Calculated properties

DFT-HSE06 run on Sc₄CSeS₂ (P-1, no. 2) (remark: doubtful: it includes the strain energy of another functional's geometry) finished: E_form = -1.75 eV/atom
DFT-r2SCAN run on TiMoGe (Pnma), +1% uniaxial strain along [010] finished: unit-cell parameter a = 6.762 Å, b-axis length = 3.432 Å, c-axis length = 8.205 Å, density ρ = 7.551 g/cm3, average nearest-neighbor distance = 2.571 Å, shortest Ge nearest-neighbour distance = 2.532 Å